Computed values

* RbAuSeO2 in C2/c: PBEsol E_f -0.7 eV per atom